Computed values

| Formula | Space group | System | Functional | Remark | Result |
|---|---|---|---|---|---|
| La₂Sn₂O₇ (lanthanum stannate) | No. 227 | Lu substitutional on La (LuLa), substituted fraction x = 1/8 | DFT-r2SCAN | - | substitution energy 0.18 eV |
| FeLa₂LiO₆ | No. 148 | - | HLE17 | not the ground state | largest spin moment on one atom 2.681 μB |
| CuLa₃GeS₇ | No. 173 | Cl substitutional on S (ClS) (site 2 of 3), substituted fraction x = 1/14 | DFT-HSE06 | - | substitution energy 0.97 eV |
| IrCa₂B | No. 160 | - | DFT-r2SCAN | - | lattice constant a 3.672 Å; lattice constant c 23.23 Å |